Calculated properties

Fe6Co2PdNi3 (P2/m, #10), neutral antisite nickel on the iron sublattice (Ni_Fe) (next to 2 Co, 4 Fe, 5 Ni and 1 Pd), simulation box of 24 atoms | DFT (PBEsol) | mean density of states in a window of roughly ±0.4 eV centred on E_F 0.989 states/eV per atom | spin polarisation in the vicinity of the Fermi level -37.15 % | M_tot per cell 39.97 Bohr magnetons | maximum local spin moment 2.709 Bohr magnetons
ScTiIr (P31m), neutral Sc vacancy, 27-atom cell | DFT-LDA | mean density of states in a window of roughly ±0.4 eV centred on E_F 1.066 states/eV per atom